DFT results

AgGeSbO5 in No. 15 was studied in r2SCAN meta-GGA, where its static permittivity equals 10.3.
the calcium lanthanum tantalum oxide Ca2LaTaO6 in No. 7 was studied in r2SCAN meta-GGA, where its elastic constant (C11) equals 234 GPa, its elastic constant (C12) equals 112 GPa, its elastic constant (C13) equals 90.8 GPa, its elastic constant (C22) equals 237 GPa, its elastic constant (C23) equals 86.6 GPa and its elastic constant (C33) equals 217 GPa.
yttrium oxide hydroxide nitrate (Y4O(NO3)(OH)9) in No. 4 was studied in r2SCAN meta-GGA (remark: signs depend on the cell's orientation), where its piezoelectric stress coefficient (e14) equals 0.05 C/m², its piezoelectric stress coefficient (e16) equals -0.05 C/m², its piezoelectric stress coefficient (e21) equals -0.05 C/m², its piezoelectric stress coefficient (e22) equals 0.20 C/m², its piezoelectric stress coefficient (e23) equals -0.01 C/m² and its piezoelectric stress coefficient (e25) equals 0.04 C/m².
Within DFT (PBEsol), hexagonal Sc3In is found to have an electron phonon coupling lambda (carriers by spin, minority) of 0.18 and a transport electron phonon coupling (carriers by spin, minority) of 0.20.